Simulation summary

Q: What does rev-vdW-DF2 give for SiCl4 on clean Ni(100) (molecularly adsorbed at 1.04 per nm²) (remark: at best metastable, as a reacted form is lower in r2SCAN+rVV10)?
A: The shortest bond from adsorbate Cl to surface Ni is 2.51 Å.